DFT results

compound & space group & system & method & remark & Cd 3d core-level binding energy shift from the defect-free crystal [eV] & initial-state term of ΔEB(Cd 3d) (defective minus perfect crystal) [eV] & core-hole screening component of the cadmium 3d XPS chemical shift vs. the defect-free crystal [eV] \\
\hline
zinc-blende cadmium(II) telluride & F-43m, #216 & substitutional tantalum impurity at the cadmium site (Ta_Cd), charge +3, atom: Cd with 4 Te at 2.80 to 3.10 Å, 4.8 Å from the defect & r²SCAN ΔSCF & such values missed their lab check, which had only other elements & 0.83 & 0.85 & -0.02 \\